| Crystal | Symmetry | System | Functional | Result |
|---|---|---|---|---|
| FeNi₄ | P4/mmm, No. 123 | - | r2SCAN | shear modulus 104 GPa; Young's modulus 269 GPa |
| CuHg₂GaS₄ | I4̄, No. 82 | - | HSE06 | calculated least direct gap 0.98 eV |
| Rh₂CrSn | I4/mmm, No. 139 | - | OFR2 | largest atomic moment 2.75 μB; magnetisation 0.00 T; size of the spin polarisation at Fermi level 0.00 %; lead of parallel spins over the best other order -150 meV per magnetic atom |
| YMnSi | P4/nmm | - | r2SCAN | formation energy -0.67 eV/atom |
| Zr₃Pd₄Sb₄ | I4̄2m, No. 121 | - | r2SCAN | formation energy -0.83 eV/atom |
| Ti₆AuIn | Pm3̄, No. 200 | - | anisotropic Eliashberg theory in PBEsol | superconducting temperature by anisotropic Eliashberg theory 2.1 K |
| La₂SnS₅ | Pbam, No. 55 | - | HSE06 | calculated least direct gap 0.73 eV |
| Rb₂LiVS₄ | Fddd, No. 70 | - | HSE06 | calculated least direct gap 2.58 eV; calculated band gap with spin-orbit coupling 2.58 eV |
| BaCd2O3 | Pmmn | (110) surface | r²SCAN+rVV10 | surface energy 1.00 J/m2 |
| K₃O(NO₂) | I4cm, No. 108 | - | HSE06 | calculated band gap 1.31 eV |
| Pb3SnTe4 | R-3m | (01-15) surface | r²SCAN+rVV10 | surface energy 0.38 J/m2 |
| Hf₃SnO₈ | P2, No. 3 | - | G0W0 from r²SCAN | calculated excess of the least direct gap over the band gap by G0W0, before the exciton 0.14 eV |